Computed values

compound  system  method  remark  result
amorphous InGaZnO4 quenched at 270 K/ps  In atom (bonded to 5 O; to 4 O without the defect; 3.96 Å from the defect) at an O vacancy (charge +2; the missing O was bonded to 1 In and 3 Zn; nearest metals Zn at 1.9 Å, Zn at 2.1 Å, In at 2.6 Å, Zn at 2.9 Å and Ga at 3.3 Å)  r2SCAN  such values missed their lab check, which had only other elements; a learned potential made the glass; includes a lasting rearrangement of the glass  quadrupole coupling C_Q of ¹¹⁵In -318 MHz; field-gradient asymmetry η 0.79
reaction TiCl3(NSi2H6)⁺(g) → TiCl3⁺(g) + NSi2H6(g)  -  ωB97M-V//ωB97X-D3(BJ)  not checked against measurements; the ion is at best metastable  dissociation energy at 0 K 3.15 eV
F at an interstitial site in amorphous In-Zn oxide (In:Zn = 1:1 at. ratio)  EF at the CBM, referenced to ½F2  HISS  a learned potential made the glass; not checked against measurements  standard deviation over sites of the formation energy (charge -1) 0.33 eV
substrate-free 1L 2H-WS2 with one Hf adatom  -  r2SCAN+rVV10  the same atoms are lower as another defect; such values missed their lab check  transition level above valence band (+1/0) 1.29 eV; transition level below conduction band (+1/0) 0.69 eV; transition level relative to the vacuum level (+1/0) -4.67 eV; transition level above valence band (0/-1) 2.17 eV; transition level below conduction band (0/-1) -0.20 eV; transition level relative to the vacuum level (0/-1) -3.78 eV
clean tungsten (110) surface  reaction Mo(NMe2)4 → Mo(NMe2)3* + NMe2* (Mo(NMe2)4 = tetrakis(dimethylamido)molybdenum) at a full inhibitor layer of bis(dimethylamino)dimethylsilane (bound by SiMe2(NMe2)2 → SiC4H12N* + C2H6N*; 1.3 per nm²), supercell area of 1.48 nm²  r2SCAN+rVV10  the inhibitors move aside, over an unknown barrier  reacting Mo-N distance at the transition state 2.58 Å; reacting N-W distance at the transition state 2.56 Å
gas-phase dissociation GeMe3(NHMe) → GeMe3 + NHMe  -  ωB97M-V//ωB97X-D3(BJ)  not checked against measurements  bond dissociation energy at 0 K 3.48 eV
amorphous HfO2 with 6.7 OH per nm²  reaction OH* + Hthd → thd* + H2O (Hthd = 2,2,6,6-tetramethyl-3,5-heptanedione (enol)), 2.39 nm² cell  HSE06-D3(BJ)//r2SCAN+rVV10  not checked against measurements; one patch of a glass that a learned potential made  reaction energy (from the separated reactants to the adsorbed products) -1.65 eV
rutile TiO2 codoped with 1 Ca_Ti and 2 Ta_Ti per 8 f.u.  most stable configuration found, cell and ions fully relaxed, Cm symmetry  r2SCAN+rVV10  not checked against measurements  effective coordination number of Ta 5.8; largest displacement of Ta from its ideal site 0.06 Å; mean bond length of Ca 2.218 Å; shortest bond of Ca 2.166 Å; effective coordination number of Ca 5.9; largest displacement of Ca from its ideal site 0.04 Å
a-Al2O3 with a surface OH coverage of 7.2 per nm²  reaction Mo(CO)6 → Mo(CO)5* + CO at a full inhibitor layer of ethanethiol (bound by EtSH + OH* → C2H5S* + H2O; 4.5 per nm²), supercell area of 1.11 nm²  r2SCAN+rVV10  not checked against measurements; from a constrained structure, not a true saddle; one patch of a glass that a learned potential made; the slab has a lower form  transition-state energy (relative to the separated reactants) 2.37 eV; activation barrier (from the adsorbed state) 2.85 eV
one Fe atom on a free-standing trigonal-prismatic (1H) MoTe2 monolayer lacking one Te atom in the upper face and the Te atom directly beneath it  -  rev-vdW-DF2 on r2SCAN+rVV10 geometries  not checked against measurements; leaving the opening costs more  barrier to pass through the sheet from where it lands 0.70 eV
the reaction Mo(Cp)* + O* → Mo* + cyclo[CH(O)CHCHCHCH]* on Mo(110)  -  r2SCAN+rVV10//rev-vdW-DF2  this method puts whole depositions too far uphill  reaction energy (each species adsorbed separately) 1.68 eV
gaseous Zn(iPr)2  name: diisopropylzinc  binary-encounter-Bethe (BEB) theory on Hartree-Fock orbitals with an ωB97M-V threshold  not checked against measurements  total electron-impact ionization cross section at 70 eV 19.4 Å²; total electron-impact ionization cross section at 100 eV 18.9 Å²; total electron-impact ionization cross section at 200 eV 15.3 Å²; total electron-impact ionization cross section at 500 eV 9.23 Å²; total electron-impact ionization cross section at 1000 eV 5.71 Å²